Calculated properties

Within TASK, interstitial hydrogen near the interface between amorphous HfO₂ and the underlying amorphous SiO₂ (0.7 Å into the amorphous SiO2 from interface 2, bonded to 1 O at charge +1, bonded to 1 Hf at charge -1) (remark: one site in one model; its depth differs with its charge; the same calculation in HSE06 missed its lab check) is found to have a trap energy ET − EV for the +1/-1 transition, with respect to the a-HfO₂ valence band of 3.09 eV.
Within HISS, interstitial hydrogen near the interface between amorphous HfO₂ and the underlying amorphous Al₂O₃ (2.3 Å into the amorphous HfO2 from interface 2, bonded to 1 O at charge +1, bonded to 2 Hf at charge -1) (remark: one site in one model; a metastable level in HSE06; the H stays a proton, with its electrons on the stack's own atoms; the same calculation in HSE06 missed its lab check) is found to have a trap energy ET − EV for the +1/0 transition, with respect to the a-HfO₂ valence band of 5.69 eV.